Calculated properties

rhombohedral ScAlO₃ (scandium aluminate) (No. 167) / HSEsol / calculated lowest direct bandgap: 5.732 eV